Calculated properties

CoAl(10-10) surface [R-3m] (film 5.4 angstroms in thickness) was studied in PBEsol, where its net magnetic moment equals 0.40 μB per atom.
Ni(110) surface [Fm-3m] (film 3.7 angstroms in thickness) was studied in PBEsol, where its net magnetic moment equals 0.74 μB per atom.
Within r2SCAN, ilmenite TiFeO3(10-11) surface [R-3] (film 8.3 angstroms in thickness) is found to have a net magnetic moment of 0.80 μB per atom.
ordered MnS0.5Se0.5(11-20) surface [P3m1] (film 4.0 angstroms in thickness) was studied in PBEsol (remark: not the ground state), where its net magnetic moment equals 2.50 μB per atom.
Ni2MnAl [P4/mmm] was studied in r2SCAN, where its net magnetic moment equals 1.13 μB per atom.
Within LDA, a sheet of MnPS3 [C2/m] (2 layers) (remark: not the ground state) is found to have a net magnetic moment of 1.00 μB per atom.
Within HSE06, a two-dimensional crystal of alpha-TiCl3 [R-3] (1-layer slab) is found to have a net magnetic moment of 0.25 μB per atom.
ordered Ge0.5Si0.5CrSe3 [R3] was studied in r2SCAN, where its net magnetic moment equals 0.60 μB per atom.
ordered EuSe0.25S0.75 [Pm-3m] was studied in PBEsol, where its net magnetic moment equals 3.46 μB per atom.
Within PBE, NiFe(11-20) surface [P-6m2] (film 4.9 angstroms in thickness) is found to have a net magnetic moment of 1.80 μB per atom.
Within PBE, a (100)-oriented film of CoFe (around 8 angstroms thick, outermost iron swapped out for manganese) is found to have a net magnetic moment of 2.42 μB per atom.
Within PBE, rutile VO2(100) surface [P42/mnm] (film 13.7 angstroms in thickness) is found to have a net magnetic moment of 0.33 μB per atom.
Within r2SCAN+rVV10, H2FeO2 [P-3m1] is found to have a net magnetic moment of 0.80 μB per atom.
A two-dimensional crystal of VSn3S8 [P-3m1] (1-layer slab) was studied in LDA, where its net magnetic moment equals 0.08 μB per atom.
Within PBEsol, Mn2V2O7 [C2/m] is found to have a net magnetic moment of 0.91 μB per atom.
MnCo(110) surface [Pm-3m] (film 6.0 angstroms in thickness) was studied in PBEsol, where its net magnetic moment equals 1.99 μB per atom.